Computed values

According to Hartree-Fock, tetragonal ZnPb$_{4}$Se$_{2}$Te$_{3}$ [I-4m2] has a theoretical smallest direct gap of 5.233 eV.

At the HSE level, MgSnO3 [Pnma] shows a theoretical smallest direct gap of 4.008 eV.